Formula	System	Functional	Remark	E(parent bulk) − E(monoclinic P21/c bulk) [meV per cation]
T-phase (P42/nmc) HfO$_2$ (112) film with 8 layers of metal ions and vacuum on both sides	indexed to lattice parameters 3.6, 3.6 and 5.2 Å, peroxo groups on both faces, from 3 added O per 36 Å² cell on each	PBEsol on r²SCAN+rVV10 geometries	not checked against measurements	134.8
T-phase (P42/nmc) Hf$_{0.5}$Zr$_{0.5}$O$_2$ (001) film with 6 layers of metal ions and vacuum on both sides	indexed on a 3.6 × 3.6 × 5.2 Å cell, Hf and Zr in alternate planes, with 1 × (3 O replaced by 2 N) on each face per 26 Å² cell	PBEsol on r²SCAN+rVV10 geometries	not checked against measurements	106.7
substrate-free ZrO$_2$ film with a thickness of 5 cation layers, cut parallel to the (111) plane of the polar Pca21 crystal	c as the polar axis, uptake of 1 HCl per surface in a 46 Å² cell	r²SCAN+rVV10	not checked against measurements	34.8